Calculated properties

At the r2SCAN level, the (2-1-13) surface of Ti6N (R-3) shows an E_surf of 2.14 J/m².